Simulation summary

Calculations on ICl₃ (P1̄, no. 2) with r2SCAN+D4 (remark: without LO-TO splitting) yield a top optical phonon of 331 cm-1.

With DFT (PBEsol), we obtain for CoLiF₄ (Cmmm, no. 65) a net moment of 0.0 μB/atom.

With DFT-LDA, we obtain for BiAuSbAs₅P₈ (Pnma, no. 62) an energy of formation of 0.0 eV/atom.

With r2SCAN meta-GGA, we obtain for Ag₂LiCs₃Te₃ (P3m1, no. 156) a density of 4.89 g/cm³, an energy above competing phases of 15 meV/atom and a cohesive energy of 2.73 eV/atom.

Calculations on RbLiIBr (Cmcm) with r2SCAN meta-GGA yield an electronic permittivity by r2SCAN of 2.80.

Calculations on NaInTe (Cmcm) with HSE06 hybrid DFT yield a calculated least direct gap of 0.46 eV and a calculated band gap with spin-orbit coupling of 0.32 eV.

Calculations on Na3O(NO2) (Amm2) (start: HSE06) with G0W0@HSE06 yield a least direct gap by G0W0 from HSE06 of 4.38 eV and an excess of the least direct gap over the band gap by G0W0 from HSE06 of 0.04 eV.

With r2SCAN+rVV10, we obtain for AgAlS2 (P-4m2) an energy of formation of -0.9 eV/atom.

Calculations on ReTaP (Pnma, no. 62) with DFT (PBEsol) yield an energy of formation of -0.6 eV/atom.

Calculations on MgCuAl (Imma) (wavelength: 250, thickness: 10) with DFT (PBEsol) yield a chroma C* of 1, a share of sunlight that a flat surface absorbs of 25 %, a share of daylight that a film 10 nm thick passes of 14 % and a width of the hyperbolic range of photon energy of 0.00 eV.

Calculations on In₂La₂Te (P6₃/mmc, no. 194) with r2SCAN+rVV10 yield a net moment of 0.0 μB/atom.

With r2SCAN+rVV10, we obtain for HgCl2 (Pnma) a highest vibration at Γ, without the longitudinal shift of 373 cm⁻¹.

Calculations on CuPtNb₆ (Pm3̄, no. 200) with r2SCAN meta-GGA yield a share of sunlight that a flat surface absorbs of 31 %, a plasmonic quality −ε1/ε2 at 633 nm of 0.25, a reflectance at 633 nm of 65 % and a transmittance of daylight through a film 10 nm thick of 14 %.

Calculations on Rb6HgSe4 (P63mc) with r2SCAN+rVV10, an upper bound yield a depth of the polar well of 34.5 meV per atom and a barrier to reversing the polarisation of 34.5 meV per atom.

Calculations on BaAu2(SO4)2 (Ccce) with r2SCAN+rVV10 yield a density of 6.16 g/cm³ and a cohesive energy of 4.48 eV/atom.

With r2SCAN+rVV10, we obtain for Rb2SeI2Br4 (I4/m) a net moment of 0.0 μB/atom.

With DFT (PBEsol), we obtain for 2H-NbS₂ a net moment of 0.0 μB/atom.

With r2SCAN+rVV10, we obtain for Ag₃SCl (R3, no. 146) a net moment of 0.0 μB/atom.

With r2SCAN meta-GGA, we obtain for Cu2HgSnS4 (I-42m) an energy of formation of -0.4 eV/atom.

With r2SCAN meta-GGA, we obtain for Be₂Ir₃La (P6/mmm, no. 191) a density of 13.49 g/cm³, an energy above competing phases of -1 meV/atom, a cohesive energy of 6.18 eV/atom and a states at Fermi level of 0.49 per eV per atom.

With r2SCAN meta-GGA, we obtain for KCO₃ (P2₁/c, no. 14) a net moment of 0.0 μB/atom.

Calculations on Hf4Nb3Pt (P4/mmm) with r2SCAN meta-GGA yield a net moment of 0.0 μB/atom.

Calculations on LaY (R-3m) with anisotropic Eliashberg theory in PBEsol yield a superconducting temperature by anisotropic Eliashberg theory of 5.8 K. In the lab, LaY (phase not stated) shows a superconducting temperature of 1.7 K.

With r2SCAN meta-GGA, we obtain for LiZrIn2 (Cmmm) a volume of 21 Å³/atom.